We ran r²SCAN+rVV10 on monoclinic Rb2Sc2PaS6 [C2/m, No. 12] and found that its elastic modulus c11 is 87.9 GPa, its elastic modulus c12 is 27.2 GPa, its elastic modulus c13 is 18.0 GPa, its elastic modulus c22 is 91.1 GPa, its elastic modulus c23 is 20.7 GPa and its elastic modulus c33 is 63.8 GPa.

When monoclinic YScO2S [P21/m, No. 11] is calculated with r2SCAN, the elastic modulus c44 is 71.9 GPa, the elastic modulus c55 is 39.5 GPa, the elastic modulus c66 is 25.9 GPa, the elastic modulus c15 is 33.3 GPa, the elastic modulus c25 is 20.2 GPa and the elastic modulus c35 is 7.1 GPa.